DFT results

According to HSE, Rh_Al in α-alumina (charge -3, spin 1/2, about C1 symmetry, nucleus: Al with 6 O at 1.77 to 2.04 Å, 3.02 Å from the atom with the most spin) (remark: this charge is never the stable one) has a quadrupole coupling eQVzz/h of ²⁷Al of -7.13 MHz, a field-gradient asymmetry η of 0.45, a net spin on the atom (in its Voronoi cell) of 0.001 electrons and a net s spin on the atom (in its PAW sphere) of 0.001 electrons.
According to HSE, a nearest-neighbor Zr_Al–S_N pair in wurtzite aluminum nitride (space group #186) (charge +1, spin 1/2, about Cs symmetry, nucleus: Al with 3 N at 1.85 to 1.86 Å and 1 S at 2.20 Å, 3.75 Å from the atom with the most spin, mean of 2 alike) has a quadrupole coupling eQVzz/h of ²⁷Al of 12.6 MHz, a field-gradient asymmetry η of 0.16, a net spin on the atom (in its Voronoi cell) of 0.006 electrons, a net s spin on the atom (in its PAW sphere) of 0.001 electrons and a net p spin on the atom (in its PAW sphere) of 0.002 electrons.